InN (space group F-43m), reaction: release_N2; the RPA on a reaction (on r2SCAN's orbitals, with some energies from r2SCAN) (remark: from its rivals); energy required to liberate one N<sub>2</sub> molecule at the RPA level 0.16 eV per molecule